Computed values

monoclinic La2AgAs2S [C2/m] was studied in GGA-PBEsol, where its formation energy equals -1.25 eV per atom. A neutral B interstitial in HfTiMo2N2 [Pm] (24-atom cell) was studied in AM05, where its density of states within about 0.4 eV of the Fermi level equals 0.476 states/eV per atom. tetragonal YbRu2P2 (ytterbium ruthenium phosphide) [I4/mmm] was studied in GGA-PBEsol, where its density of states within about 0.4 eV of the Fermi level equals 1.967 states/eV per atom. The (100) surface of BaAu2InBi [I-4m2] (4.7 Å film) was studied in PET-OMat-S (machine-learned potential), where its surface energy equals 0.47 J/m². The (101) surface plane of tetragonal Mg-Al-Sn compound Mg4AlSn [P4/mmm] (film 7.7 angstroms in thickness) was studied in GGA-PBEsol, where its surface energy equals 0.50 J/m². Within HSE03, PtNi2Cu3 [Cm] is found to have a calculated band gap of 0.00 eV. A neutral Al_Mn center in cubic Mn-Co-Pt-Al compound MnCoPtAl [F-43m] (cell size N_atoms = 32) was studied in r²SCAN, where its density of states within about 0.4 eV of the Fermi level equals 0.255 states/eV per atom, its spin polarisation near the Fermi level equals 44.22 %, its net spin moment of the cell equals 36.42 μB and its largest spin moment on one atom equals 3.652 μB. Within PET-OMAD-S (machine-learned potential), orthorhombic AgNbSe3 (silver niobium selenide) [Cmcm] is found to have a volume of 20.5 Å³ per atom. Within r²SCAN, an Ag_Rh center in tetragonal Hf-Rh-Zn-Al compound HfRh4Zn2Al [P4/mmm] (sublattice concentration 1/16) is found to have a density of states within about 0.4 eV of the Fermi level of 0.199 states/eV per atom. Within r2SCAN+D3(BJ)-ATM, a Li_Ag center in cubic La-Y-Ag compound LaYAg2 [Fm-3m] (sublattice concentration 1/16) is found to have a density of states within about 0.4 eV of the Fermi level of 0.851 states/eV per atom. Li2AgVS3Se [Cm] was studied in HSEsol, where its median energy of the optical transitions equals 5.816 eV. The (10-10) surface plane of rhombohedral Y-Ni-Ga-Al compound YNi4Ga2Al [R-3m] (film 4.6 angstroms in thickness) was studied in HSE06 (remark: doubtful: it includes the strain energy of another functional's geometry), where its surface energy equals 1.60 J/m². The (100) surface of Li2AcBS4 [I-42m] (6.3 Å film) was studied in PET-MAD-S 1.6 (machine-learned potential), where its surface energy equals 0.73 J/m². Within HSE06, the (11-20) surface plane of rhombohedral Zr3NbC2N2 [R-3m] (film 8.1 angstroms in thickness) is found to have a work function of 2.83 eV. Within r2SCAN+rVV10, the (001) surface plane of orthorhombic Sc-Ni-Al compound ScNiAl2 [Cmcm] (film 6.6 angstroms in thickness) is found to have a calculated band gap of 0.00 eV. monoclinic Mn-Ni-Zn compound Mn2Ni4Zn3 [C2/m] was studied in HSE06 (remark: doubtful: it includes the strain energy of another functional's geometry), where its formation energy equals -0.18 eV per atom. An Os_Ru center in pyrochlore Ca2Ru2O7 (sublattice concentration 1/8) was studied in GGA-PBEsol (remark: doubtful: the cells may be in different spin or electronic states, so their differences needn't come from the stated change), where its density of states within about 0.4 eV of the Fermi level equals 0.581 states/eV per atom. HfTiMn2Cu8Ga4 [I4/mmm] was studied in r²SCAN, where its volume equals 13.5 Å³ per atom. Within HSE06, rhombohedral Cs2K2CdAs2 (cesium potassium cadmium arsenide) [R-3m] is found to have an elastic constant C44 of 3.71 GPa, a Poisson's ratio (Hill average) of 0.315, a longitudinal speed of sound in a polycrystal of 2.554 km/s, a transverse speed of sound in a polycrystal of 1.328 km/s and an elastic Debye temperature of 125.3 K. The (110) surface plane of β-cristobalite-type germanium dioxide [I-42d] (film 9.0 angstroms in thickness) was studied in LDA (remark: doubtful: it includes the strain energy of another functional's geometry), where its surface energy equals 1.62 J/m². The (100) surface plane of tetragonal Ti4N3 (titanium nitride) [I4/mmm] (film 4.2 angstroms in thickness) was studied in r²SCAN, where its density of states within about 0.2 eV of the Fermi level equals 0.535 states/eV per atom. The (010) surface plane of monoclinic Sc6As5Se [C2/m] (film 17.2 angstroms in thickness) was studied in r2SCAN-L, where its calculated band gap equals 0.00 eV. orthorhombic Ca-Ti-In-Ga compound CaTi2In2Ga2 [Imm2] was studied in r²SCAN, where its bulk modulus equals 81 GPa. Within OFR2, a Cl_S center (site 5 of 8) in rhombohedral TaNb2WS8 (tantalum niobium tungsten sulfide) [R3m] (sublattice concentration 1/24) is found to have a density of states within about 0.4 eV of the Fermi level of 0.503 states/eV per atom. tetragonal Ir-Rh-Ni compound IrRh2Ni5 [I4/mmm] was studied in r²SCAN, where its lattice constant a equals 5.177 Å, its lattice constant c equals 7.222 Å, its density equals 11.87 g/cm³, its mean distance to the nearest neighbour equals 2.571 Å and its mean distance from Ni to its 12 nearest neighbours equals 2.577 Å. An Al_Ge center (site 7 of 7) in monoclinic ordered Ge0.875Si0.125 [Pm] (sublattice concentration 1/28) was studied in r2SCAN+rVV10, where its substitution energy equals 0.32 eV. Within r²SCAN, a neutral O_i center in rhombohedral Rb2FeSe2O6 [R-3m] (44-atom supercell, elemental reference states) is found to have a formation energy of -0.46 eV. Within HISS, KRb2TiCl6 [R-3] is found to have a largest spin moment on one atom of 0.892 μB. tetragonal Cr-Co compound CrCo3 [I4/mmm] was studied in GGA-PBEsol (remark: doubtful), where its magnetic moment equals 0.39 μB per atom. Within GGA-PBEsol, the (101) surface of Zr4RuRh [P4/mmm] (15.6 Å film) is found to have a work function of 3.10 eV. AgBi3O4Br2 [Amm2] was studied in r²SCAN, where its calculated band gap equals 2.03 eV. tetragonal Ba5O4 (barium oxide) [I4/m] was studied in MACE-MPA-0 (machine-learned potential), where its bulk modulus equals 35 GPa.